First-principles data

A nearest-neighbor La$_{\mathrm{Hf}}$–Nb$_{\mathrm{Hf}}$ pair in monoclinic hafnium oxide (P2$_{1}$/c) (charge +2, spin 1, about C1 symmetry, nucleus: Hf with 7 O at 2.02 to 2.51 Å, 6.39 Å from the atom with the most spin) was studied in HSE06 (remark: the isotropic part lacks core polarization), where its isotropic hyperfine coupling constant of ¹⁷⁷Hf equals -10.9 MHz and its axial part (A∥ − A$_{iso}$)/2 of the ¹⁷⁷Hf hyperfine tensor equals -0.47 MHz.
Within HSE06, a nearest-neighbor La$_{\mathrm{Zr}}$–W$_{\mathrm{Hf}}$ pair in HZO (Pc) (polar orthorhombic phase, Hf and Zr in alternate (001) planes, charge -1, spin 1, about C1 symmetry, nucleus: Hf with 7 O at 2.05 to 2.24 Å, 3.5 Å from the atom with the most spin) (remark: hardly checked against measurements for such a metal; the isotropic part lacks core polarization) is found to have an isotropic hyperfine coupling constant of ¹⁷⁷Hf of 5.66 MHz and an axial part (A∥ − A$_{iso}$)/2 of the ¹⁷⁷Hf hyperfine tensor of 0.32 MHz.
Within HSE06, Cu$_{\mathrm{Hf}}$ in tetragonal hafnium silicate (I4$_{1}$/amd) (charge 0, spin 3/2, about Cs symmetry, nucleus: Hf with 8 O at 2.08 to 2.27 Å, 3.85 Å from the atom with the most spin) (remark: hardly checked against measurements for such a metal; a lower, rearranged state exists; the ground state is unsure; the isotropic part lacks core polarization) is found to have an isotropic hyperfine coupling constant of ¹⁷⁷Hf of -5.77 MHz and an axial part (A∥ − A$_{iso}$)/2 of the ¹⁷⁷Hf hyperfine tensor of -0.17 MHz.
A nearest-neighbor Hf$_{\mathrm{Al}}$–N$_{\mathrm{i}}$ pair in aluminum nitride (charge +1, spin 1/2, about C1 symmetry, nucleus: Hf with 6 N at 2.02 to 2.68 Å, part of the defect, 2.05 Å from the atom with the most spin) was studied in DD-PBE0 on HSE06 geometries (remark: the isotropic part lacks core polarization), where its isotropic hyperfine coupling constant of ¹⁷⁷Hf equals -16.0 MHz and its axial part (A∥ − A$_{iso}$)/2 of the ¹⁷⁷Hf hyperfine tensor equals 1.61 MHz.
Within r2SCAN on HSE06 geometries, Ge on Zr's site next to Hf on Zr's site in monoclinic ZrO2 (P21/c) (charge +1, spin 1/2, about C1 symmetry, nucleus: Hf with 7 O at 2.02 to 2.26 Å, part of the defect, 2.13 Å from the atom with the most spin) (remark: the isotropic part lacks core polarization) is found to have an isotropic hyperfine coupling constant of ¹⁷⁷Hf of -19.8 MHz and an axial part (A∥ − A$_{iso}$)/2 of the ¹⁷⁷Hf hyperfine tensor of -0.68 MHz.
A nearest-neighbor Hf$_{\mathrm{Al}}$–Mg$_{\mathrm{Al}}$ pair in theta-alumina (charge +1, spin 1/2, on the Al site with 6 O at a mean 1.93 Å and the Al site with 6 O at a mean 1.93 Å, about C1 symmetry, nucleus: Hf with 6 O at 1.96 to 2.16 Å, part of the defect, 4.69 Å from the atom with the most spin) was studied in r2SCAN on HSE06 geometries (remark: HSE06, which gave the structure, may spread the hole too far; the isotropic part lacks core polarization), where its isotropic hyperfine coupling constant of ¹⁷⁷Hf equals -0.39 MHz and its axial part (A∥ − A$_{iso}$)/2 of the ¹⁷⁷Hf hyperfine tensor equals 0.03 MHz.
Within DD-PBE0 on HSE06 geometries, a nearest-neighbor Hf$_{\mathrm{La}}$–Hf$_{\mathrm{La}}$ pair in hexagonal lanthanum oxide (charge +1, spin 1/2, about C1 symmetry, nucleus: Hf with 5 O at 2.02 to 2.12 Å, part of the defect and with the most spin) (remark: this charge is never the stable one; the isotropic part lacks core polarization) is found to have an isotropic hyperfine coupling constant of ¹⁷⁷Hf of 11.3 MHz and an axial part (A∥ − A$_{iso}$)/2 of the ¹⁷⁷Hf hyperfine tensor of 5.38 MHz.
Within r2SCAN on HSE06 geometries, Hf$_{\mathrm{C}}$ in diamond (carbon) (charge +1, spin 1/2, about Cs symmetry, nucleus: Hf with 12 C at 1.89 to 2.66 Å, part of the defect, 1.89 Å from the atom with the most spin) (remark: hardly checked against measurements for such a metal; the orbital term is left out, and may be large; the isotropic part lacks core polarization) is found to have an isotropic hyperfine coupling constant of ¹⁷⁷Hf of -35.8 MHz and an axial part (A∥ − A$_{iso}$)/2 of the ¹⁷⁷Hf hyperfine tensor of 25.8 MHz.